Calculated properties

crystal & symmetry & system & functional & remark & electron affinity [eV] \\
\hline
SrCaO4 & C2/m & (010) surface, 4.7 Å film & r²SCAN+D4 & - & 0.88 \\
Cu2AlBS4 & I-4 & (100) surface, 5.1 Å film & r²SCAN+rVV10 & doubtful: the cells may differ in a second way, such as a distortion that only some of them made, so their differences needn't come from the stated change & 4.20 \\
Li2PtBr6 & P-31m, No. 162 & 2D sheet, 3 monolayers & r²SCAN+D3(BJ) & - & 5.25 \\
GeBi2Se4 & R3m, No. 160 & 2D sheet, layer number N = 1 & TASK & doubtful & 4.18 \\